Simulation summary

## Fe4Co5Al3 [Imm2, orthorhombic]
hybrid DFT (HSE06) results
remark: doubtful
mixing energy relative to Fe3Al and Co3Al in the Fm-3m structure: -155.9 meV atom⁻¹